Simulation summary

formula; symmetry; system; theory; volume per atom [A^3/atom]
zinc-blende aluminium phosphide; #216; -1.6% biaxial strain in the (110) plane; r2SCAN+D3(BJ); 19.9